La4AlSiNO8 [P21/c] | r2SCAN (remark: without LO-TO splitting) | highest phonon wavenumber at q = 0 (without LO–TO splitting): 1063 cm-1
LaMoN3 (lanthanum molybdenum nitride) [Ama2, No. 40] | r2SCAN | crystallographic density D_x: 5.650 g/cm³ | average nearest-neighbor distance: 1.982 Å | cell length a: 3.955 Å | b-axis lattice constant: 14.33 Å | unit cell dimension c: 5.742 Å | ⟨d⟩ from the La site to its 6 NNs: 2.539 Å
PtAgCuAl [Pmmm], +1.6% biaxial strain in the (001) plane | LDA | density of states N(E) averaged over approximately E_F ± 0.2 eV: 0.394 states/eV per atom | mean Fermi velocity ⟨v_F⟩: 6.633 10⁵ m/s | strain energy: 4.836 meV per atom | mean in-plane stress (negative in compression): 3.283 GPa
CrWB8 [Pmn21], at 12 GPa | r2SCAN | d_max from B to its first coordination shell: 2.242 Å | dilatation ΔV/V: -4.186 %
intermetallic Ni8Mg [I4/mmm, No. 139] | MACE-MPA-0 (machine-learned potential) | formation energy from the elements: -0.02 eV atom⁻¹
B7N5P2 [R3m, No. 160] | PET-OMat-S (machine-learned potential) | volume: 7.4 A^3/atom
Hg3Mg4S3Te4 [R3m, No. 160] | PET-OMat-S (machine-learned potential) | volume: 30.6 A^3/atom
Zr4SnC2Se [P-6m2, No. 187], -1.5% biaxial strain in the (0001) plane | r2SCAN | density of states N(E) averaged over approximately E_F ± 0.2 eV: 0.335 states/eV per atom | strain energy: 6.758 meV per atom | mean in-plane stress (negative in compression): -4.195 GPa